Simulation summary

We ran DFT-r2SCAN on an O atom (bonded to 1 In, 1 Ga and 1 Zn; to 2 In, 1 Ga and 1 Zn without the defect; 1.55 Å from the defect) at interstitial H (charge -1; as a hydroxyl; nearest metals Zn at 2.6 Å, In at 2.7 Å, In at 2.7 Å, In at 2.7 Å and In at 2.9 Å) in amorphous InGaZnO4 cooled from the melt at 270 K/ps (remark: not checked against measurements; a learned potential made the glass; it may ionize in a larger cell; metals trap two of the electrons, and in HSE06 such forms are almost never as stable as charge +1; without the cell's charged background, about 0.2 eV higher per unit of positive charge; with the core hole its sign may differ) and found that its O 1s BE shift (initial state only) vs. mean O BE of the defect-free film is -0.54 eV and its change in the atom's initial-state O 1s binding energy on introducing the defect is -0.43 eV.

We ran DFT-PBEsol on the band of the antisymmetric C-H stretch of CH3 bonded to N (the lower in wavenumber of 2 such; 4 modes per cell) at the reacting site before the step O-H* + O-Hf(C5H5)(NMe2)2* → (O)2Hf(C5H5)(NMe2)* + HNMe2 (earlier: HfCp(NMe2)3 binds at O-H and loses NMe2 as HNMe2) on amorphous SiO2 surface model (OH coverage = 4.1 nm⁻²) (1.5 nm² supercell) (remark: such values missed their lab check in r2SCAN+rVV10; one small patch, and a learned potential made the glass) and found that its intensity-weighted band centre (harmonic) is 2941 cm^-1.